Cs$_{2}$Na$_{2}$Tc$_{2}$O$_{11}$P$_{2}$ (R32, No. 155), transition: Néel / HSE06 fit to orders, Monte Carlo / Néel temperature by the fit to orders in HSE06 499 K
MnCo2Cu2Be2Ga (P4/mmm) / r²SCAN / shear modulus 100 GPa / Young's modulus 247 GPa
Zn$_{2}$GaO$_{6}$N (P2$_{1}$/c, No. 14) / r2SCAN+rVV10 / formation energy -1.3 eV per atom
VAsO4 (P21/c) / r2SCAN+U / density 4.22 g/cm³ / energy above competing phases 69 meV/atom